Computed values

- HgF2 [P42/mnm]: r2SCAN+rVV10 electrons' distance to the next band at their edge 4.57 eV, holes' least distance to the next band, among the states near their edge 0.00 eV, hole mass in the lightest direction 1.33 mₑ, hole mass in the heaviest direction 2.66 mₑ, distance from the holes' edge to the other spin's 0.00 eV, holes' distance to the next band at their edge 1.19 eV
- CuSc4Nb5O20 (010) [P2/c], on: anion: DFT-r2SCAN adsorption energy of H on an anion -2.38 eV